r²SCAN predicts that rock-salt magnesium selenide has an average volume per atom of 20 Å³ per atom.